Simulation summary

| Formula | Symmetry | Functional | Result |
|---|---|---|---|
| Sc$_8$PtGa$_2$ | C2/m | r2SCAN | electrons per atom (filled shells, Ga 4p) 2.9; band centre from the Fermi level (filled shells, Ga 4p) -2.00 eV |
| Sc$_2$InAl | Cmmm | r2SCAN | electrons per atom (filled shells, Al 3p) 2.4; band centre from the Fermi level (filled shells, Al 3p) -2.40 eV |
| Sc2MgPt3 | P4/mmm | r2SCAN | electrons per atom (filled shells, Sc 3d) 1.8; band centre from the Fermi level (filled shells, Sc 3d) -3.14 eV; electrons per atom (filled shells, Pt 5d) 9.1; band centre from the Fermi level (filled shells, Pt 5d) -3.68 eV |
| AgTeO$_3$ | P2$_1$/m | r2SCAN | electrons per atom (filled shells, O 2p) 5.0; band centre from the valence band top (filled shells, O 2p) -3.66 eV |
| Fe$_2$ZrAl | Pmma | r2SCAN | electrons per atom (filled shells, Fe 3d) 6.8; band centre from the Fermi level (filled shells, Fe 3d) -2.48 eV; electrons per atom (filled shells, Zr 4d) 3.2; band centre from the Fermi level (filled shells, Zr 4d) -2.13 eV; electrons per atom (filled shells, Al 3p) 2.5; band centre from the Fermi level (filled shells, Al 3p) -2.92 eV |
| PdAg$_4$Sn | C2/m | r2SCAN | electrons per atom (filled shells, Pd 4d) 9.5; band centre from the Fermi level (filled shells, Pd 4d) -2.57 eV; electrons per atom (filled shells, Ag 4d) 9.8; band centre from the Fermi level (filled shells, Ag 4d) -4.97 eV; electrons per atom (filled shells, Sn 5s) 1.6; band centre from the Fermi level (filled shells, Sn 5s) -7.71 eV |
| Ca2YZn | P4mm | r2SCAN | electrons per atom (filled shells, Y 4d) 2.6; band centre from the Fermi level (filled shells, Y 4d) -1.13 eV; electrons per atom (filled shells, Zn 3d) 10; band centre from the Fermi level (filled shells, Zn 3d) -7.18 eV |
| ZnPt(CN)$_4$ (zinc platinocyanide) | P4$_2$/mcm | r2SCAN | electrons per atom (filled shells, N 2p) 3.8; band centre from the valence band top (filled shells, N 2p) -2.87 eV |
| La$_2$YRu | Cmcm | r2SCAN | electrons per atom (filled shells, La 5d) 2.3; band centre from the Fermi level (filled shells, La 5d) -1.64 eV; electrons per atom (filled shells, La 4f) 0.2; band centre from the Fermi level (filled shells, La 4f) -1.44 eV; electrons per atom (filled shells, Y 4d) 1.8; band centre from the Fermi level (filled shells, Y 4d) -1.51 eV |
| C$_{19}$H$_{13}$BrO$_2$ | P2$_1$ | r2SCAN+rVV10 | electrons per atom (filled shells, C 2p) 2.8; band centre from the valence band top (filled shells, C 2p) -4.95 eV; electrons per atom (filled shells, H 1s) 0.7; band centre from the valence band top (filled shells, H 1s) -5.83 eV; electrons per atom (filled shells, O 2p) 4.5; band centre from the valence band top (filled shells, O 2p) -4.20 eV |
| YVFe$_{10}$Co | Imm2 | r2SCAN | electrons per atom (filled shells, Y 4d) 2.4; band centre from the Fermi level (filled shells, Y 4d) -2.40 eV; electrons per atom (filled shells, V 3d) 3.9; band centre from the Fermi level (filled shells, V 3d) -2.23 eV; electrons per atom (filled shells, Fe 3d) 6.7; band centre from the Fermi level (filled shells, Fe 3d) -2.55 eV |
| La$_4$As$_2$O$_3$S$_6$ | Iba2 | r2SCAN | electrons per atom (filled shells, La 5d) 1.3; band centre from the valence band top (filled shells, La 5d) -2.96 eV; electrons per atom (filled shells, La 4f) 0.2; band centre from the valence band top (filled shells, La 4f) -2.12 eV; electrons per atom (filled shells, As 4s) 1.8; band centre from the valence band top (filled shells, As 4s) -10.13 eV |